Simulation summary

NbNi₂Al₃ [P4/mmm, #123], (110) slab, 8.1 Å thick layer
functional: r²SCAN
surface energy: 1.91 J/m²

RuIrNi₂Al₄ [R-3m, #166], (11-20) slab, 10.4 Å thick layer
functional: HSE06
remark: doubtful: it includes the strain energy of another functional's geometry
surface energy: 1.78 J/m²

ZrPdSn [Pnma, #62], (010) slab, 9.0 Å thick layer
functional: PBEsol
surface energy: 1.62 J/m²

Pd₂In [C2/m, #12], (110) slab, 14.7 Å thick layer
functional: r²SCAN
surface energy: 1.46 J/m²

YBiV2O8 [I-4m2], (100) surface, 3.6 Å film
functional: LDA+U
remark: doubtful: it includes the strain energy of another functional's geometry
surface energy: 0.73 J/m²

Cd₃O₂Cl₂ [P2₁/c, #14], (001) slab, 8.9 Å thick layer
functional: LDA
remark: doubtful: it includes the strain energy of another functional's geometry
surface energy: 0.81 J/m²

CaLaPd₂As₂ [P-3m1, #164], (11-20) slab, 4.3 Å thick layer
functional: PET-OMat-S (machine-learned potential)
surface energy: 0.99 J/m²

Ca₄YIn₅ [P4/mmm, #123], (110) slab, 5.4 Å thick layer
functional: PBEsol
surface energy: 0.79 J/m²

BaMoSbO6 [P312], (11-20) surface, 5.4 Å film
functional: r2SCAN+D3(BJ)-ATM
surface energy: 0.69 J/m²

La₃CSb [P6₃/mmc, #194], (10-10) slab, 18.1 Å thick layer
functional: r2SCAN+SOC
surface energy: 0.58 J/m²

RbNbS₃ [Cmc2₁, #36], (110) slab, 12.2 Å thick layer
functional: LDA
remark: doubtful: it includes the strain energy of another functional's geometry
surface energy: 0.16 J/m²

Ag₂CdSiS₃Se [Cm, #8], (010) slab, 7.8 Å thick layer
functional: HISS+SOC
remark: doubtful: it includes the strain energy of another functional's geometry
surface energy: 0.41 J/m²